Computed values

pristine Mo(110), C atom (bonded to H, 2 C and Ru, and to Mo of the surface) of intact adsorbed (2,4-dimethylpentadienyl)(ethylcyclopentadienyl)ruthenium, coverage = 0.89/nm2 by PBEsol ΔSCF on r2SCAN+rVV10 geometries (remark: not checked against measurements; partly dissociated, with a bond stretched by over 18%) => core-level C 1s binding-energy shift (relative to C bonded to H, 2 C and Ru in gaseous Ru(EtCp)(dmpd), 1.42, 1.43 and 2.20 Å from its heavy neighbours, after adding the adsorbate-free surface's work function) -0.33 eV
otherwise bare GaAs(110), reaction In(CH3)2* → InCH3* + CH3* (decomposition of an adsorbed fragment; the group's CH3 moves to a surface Ga atom that is three or more bonds from its site, and its In atom bonds to a surface As atom that is two bonds from its site) at two bonded surface atoms (Ga-CH3 and As-In(CH3)2), surface cell area 1.35 nm² by rev-vdW-DF2//r2SCAN+rVV10 (remark: r2SCAN+rVV10 missed its lab check on barriers; the saddle covers only part of the step; the surface rearranged as it relaxed) => barrier height with respect to the start of the path 0.28 eV
clean (-111) face of HfO2 in the monoclinic phase, C atom (in C9H24HfN3; bonded to 3 H and N; C-N 1.48 Å; one of 2 alike) of the adsorbed product of the step Hf(NEtMe)4 → Hf(NEtMe)3* + NEtMe*, coverage = 0.76/nm2 by PBEsol ΔSCF on r2SCAN+rVV10 geometries (remark: not checked against measurements; the product may have lower forms) => C 1s core-level shift (CLS) vs. C bonded to 3 H and N in gas-phase TEMAH, averaged over 4 such atoms -0.07 eV
polar orthorhombic (Pca21) ZrO2 with Be on 3.12% of the cation sites and compensating vacancies on 1.56% of the O sites, (001) film at -2% biaxial strain, one quasi-random Zr31BeO63 cell, uniform polarization reversal with oxygen crossing the cation planes, through Pbcm by LDA (remark: not checked against measurements) => polarization reversal barrier 120.9 meV per formula unit, energy of the switched state relative to the initial state, with the dopant sites unchanged 9.8 meV per formula unit, Psp (half the switching charge along c) 71.6 μC/cm2
pristine Co(0001), O atom (bonded to C, and to Co of the surface; one of 3 alike) of intact adsorbed W(CO)6, coverage = 1.19/nm2 by r2SCAN ΔSCF on r2SCAN+rVV10 geometries (remark: its lab check passed, but had no case like this; at best metastable, as a reacted form is lower) => O 1s binding energy (referenced to the Fermi level, calibrated to one measured line) 531.28 eV
surface reaction AlH(CH3)2(a) → AlH(CH3)(a) + CH3(a) on Al-terminated θ-CuAl2(001) in the presence of preadsorbed I (6.8 atoms nm⁻²), 1.46 nm² surface supercell by harmonic transition-state theory on r2SCAN+rVV10//rev-vdW-DF2 (remark: the same calculation in rev-vdW-DF2 missed its lab check on clean surfaces' barriers; the surface itself rearranges) => log10 of the reverse reaction rate per site in s⁻¹ at unit coverages and 300 °C 3.1, common logarithm of the reaction probability per surface collision from the gas phase at 300 °C, layer blocking not included -5.2
Ni atom dissolved interstitially in amorphous La2O3, charge q = +2, average of all cells by r²SCAN (remark: not checked against measurements; a learned potential made the glass; may be too low, as a lower state was found) => migration energy barrier to a distance of 10 Å, referenced to the lowest site 2.80 eV
indium phosphide (InP), point defect P_In, total magnetic moment 0 μB for q = +2 and 1 μB for q = +1 by HISS (remark: such values missed their lab check) => emission linewidth at 0 K for electron capture by the +2 charge state 0.13 eV, PL FWHM (0 K, hole capture, initial charge +1) 0.25 eV
Si(100) 2×1 with both atoms of every dimer bearing one H, etch step (*Si)2(*SiH)SiF + F(g) → (*Si)(*SiH)SiF2 + *Si• (F• breaking the Si-Si back bond), surface unit cell of 1.18 nm² by HSE06-D3(BJ)//r2SCAN+rVV10 (remark: not checked against measurements) => product energy with respect to the separated reactants -3.52 eV
a free-standing (201) film of 8 cation layers cut from antipolar orthorhombic (Pbca) ZrO2, indexed on a 10.1 × 5.3 × 5.1 Å cell, with 6 H2O taken up on each face per 75 Å² cell by r2SCAN+rVV10 (remark: not checked against measurements) => mean bond distance from surface O to its 3 nearest-neighbor cations 2.11 angstrom, mean QTAIM charge of surface O with 3 nearest-neighbour cations -1.31 e, mean d(M–OH) for surface OH bonded to 1 cation 2.05 angstrom, avg. OH Bader charge (at the surface, bound to 1 cation) -0.68 e, average M–OH bond length for surface OH coordinated to 2 cations 2.19 angstrom, mean net Bader charge of OH bridging 2 cations at the surface -0.70 e
reaction NiCp(NO)* → Ni(NO)* + (Cp)* on Ni-terminated δ-Ni2Si(100) (axes b < a < c) precovered with 7.6 H per nm², 1.05 nm² surface supercell by RPBE//rev-vdW-DF2 (remark: the barrier may be too high, as the path starts above the reactants' lowest state; the layer rearranges into a higher form than its reference, and a lower one may exist; the clean surface was searched harder than the layer) => transition-state energy relative to that on the clean surface, both referenced to the gas phase 1.41 eV
amorphous In-Ga-Zn oxide (In:Ga:Zn = 4:1:1), random atom, defect-free by HSE06 ΔSCF on r2SCAN geometries (remark: not checked against measurements; a learned potential made the glass) => Ga 2p core-level shift (CLS) averaged over 14 sites and referenced to the mean Ga binding energy in the defect-free film 0.01 eV, minimum ΔEB(Ga 2p) over 14 sites, referenced to the mean for Ga in the defect-free film -0.37 eV, Ga 2p core-level binding energy shift relative to the Ga average in the defect-free film (maximum over 14 sites) 0.35 eV, 1σ spread of the Ga 2p core-level binding-energy shift over 14 sites 0.19 eV, Ga 2p ⟨ΔEb⟩ over the 8 sites with bonds to 4 O (zero at the mean Ga binding energy of the film without defects) 0.03 eV, Ga 2p ⟨ΔEb⟩ over the 5 sites with bonds to 5 O (zero at the mean Ga binding energy of the film without defects) -0.01 eV
a-InGaZnO (In:Ga:Zn = 10:1:1), In atom (bonded to 6 O; 3.64 Å from the defect) at interstitial H (charge +1; as a hydroxyl; nearest metals Zn at 2.5 Å, In at 2.8 Å, In at 2.9 Å, In at 2.9 Å and In at 3.0 Å) by r²SCAN (remark: not checked against measurements; a learned potential made the glass; without the cell's charged background, about 0.2 eV higher per unit of positive charge; with the core hole its sign may differ) => initial-state In 1s core-level binding energy shift relative to the In average in the defect-free film -0.01 eV, initial-state In 1s core-level binding energy shift relative to the same atom in the defect-free structure 0.21 eV
product complex (PC) of the gas-phase silylation reaction Zr(N(CH3)2)4 + Si2H6 → Zr(N(CH3)2)3(SiH3) + SiH3N(CH3)2, multiplicity = 1 by ωB97X-D3(BJ) => ΔS(298 K, 1 bar) relative to separated reactants -193.5 J/(mol K), q_Hirshfeld (first reactant fragment) 0.15 e
aluminum nitride (AlN), (Sc_Al–H_i) defect complex, total magnetic moment 1 μB for q = 0 and 0 μB for q = -1 by HISS + one-dimensional multiphonon theory with HSE06 coupling (remark: one charge is never the lowest (negative U); other routes probably dominate; such values missed their lab check badly, and real capture can be far faster) => direct MPE hole capture cross section at room temperature (initial charge -1) 2.8e-18 cm²
IGZO (InGaZnO4) (P2/m, monoclinic), (Hf_In–F_i) defect complex, ordered cation arrangement, at the In site with 6 O nearest neighbours, mean distance 2.19 Å, net magnetization 1 μB in charge state +1 and 0 μB in charge state 0, metastable structure in charge state +1 by DD-r2SCAN (remark: such values missed their lab check) => Eem^vert (e⁻ capture, initial q = +1) 1.03 eV, vertical optical ionization energy, hole to the valence band, initial charge state +1 3.05 eV
OH-terminated α-cristobalite SiO2(101) with 4.9 single Si-OH groups per nm², band of the Si-O stretch of OH bonded to Si (mixed with the motion of the slab's own bonds; 4 modes per cell) at the reacting site after the step In-O-H* + HfCl4 → In-O-HfCl3* + HCl (earlier: InMe3 binds at O-H and loses Me as CH4, then H2O replaces the grafted group's Me with OH, releasing CH4 (twice)), 1.6 nm² supercell by PBEsol (remark: not checked against measurements; another conformer than in r2SCAN+rVV10; the product may have lower forms) => surface-normal component of the infrared intensity per cell 85 km/mol
reaction Ru(hfac)2(CO)2(g) + 17 H2(g) → Ru(s) + 6 CO(g) + 6 CH4(g) + 12 HF(g), hfac: hexafluoroacetylacetonate by optB88-vdW//rev-vdW-DF2 (remark: this method missed its lab check, putting depositions too far uphill) => electronic energy change of the reaction, ΔE -6.39 eV, reaction Gibbs energy at 200 °C with all gaseous species at partial pressures of 1 bar -10.85 eV, reaction Gibbs energy at 300 °C with all gaseous species at partial pressures of 1 bar -12.15 eV, reaction Gibbs energy at 400 °C with all gaseous species at partial pressures of 1 bar -13.40 eV
gaseous HfBr3, name: hafnium tribromide by binary-encounter-Bethe (BEB) theory on G0W0 levels//ωB97X-D3(BJ) (remark: not checked against measurements) => electron-impact TICS at 50 eV 17.0 Å², electron-impact TICS at 70 eV 17.1 Å², electron-impact TICS at 100 eV 15.9 Å², electron-impact TICS at 200 eV 11.9 Å², electron-impact TICS at 500 eV 6.68 Å², electron-impact TICS at 1000 eV 3.98 Å²
amorphous In-Ga oxide (In:Ga = 1:1), O atom (bonded to 2 In and 1 Ga; 2.86 Å from the defect) at an O vacancy (charge 0; the missing O was bonded to 2 In and 2 Ga; nearest metals Ga at 1.3 Å, In at 1.9 Å, In at 2.2 Å, Ga at 2.6 Å and Ga at 3.6 Å) by r²SCAN (remark: not checked against measurements; a learned potential made the glass; with the core hole its sign may differ) => initial-state O 1s core-level binding energy shift relative to the O average in the defect-free film -0.31 eV, initial-state O 1s core-level binding energy shift relative to the same atom in the defect-free structure -0.01 eV
PH3 adsorbed on GaN(0001), with H on three in four of the top Ga atoms, coverage 0.95 per nm², intact by RPBE-D3//r2SCAN+rVV10 (remark: not checked against measurements; the slab has an unscreened polarization field) => E_ads (negative for stable adsorption) -1.16 eV
amorphous In-Zn oxide (In:Zn = 2:1), O atom (bonded to 2 In and 1 Zn; 3.72 Å from the defect) at interstitial H (charge -1; as a hydroxyl; nearest metals Zn at 2.5 Å, Zn at 2.6 Å, Zn at 2.6 Å, In at 2.7 Å and In at 2.8 Å) by LAK on r2SCAN geometries (remark: such values missed their lab check; a learned potential made the glass; it may ionize in a larger cell; metals trap two of the electrons, and in HSE06 such forms are almost never as stable as charge +1) => ¹⁷O C_Q 4.63 MHz
CH3Cl on Al/Cu-terminated η2-CuAl(001) (axis setting b < c < a) by rev-vdW-DF2 (remark: this method missed its lab check) => adsorption energy (negative values indicate binding) -0.44 eV, ΔEf (vs. CH4(g), HCl(g), H2(g)) 0.40 eV
elementary step SiH3* + * → SiH2* + H* on Pt(111) by harmonic transition-state theory on RPBE//rev-vdW-DF2 (remark: the saddle is mainly another motion than the bond's breaking) => log10 k_fwd (s⁻¹) at 200 °C 11.8, log10 k_fwd (s⁻¹) at 300 °C 11.8, log10 k_fwd (s⁻¹) at 400 °C 11.8, log10 of the reverse reaction rate per site in s⁻¹ at unit coverages and 300 °C 4.4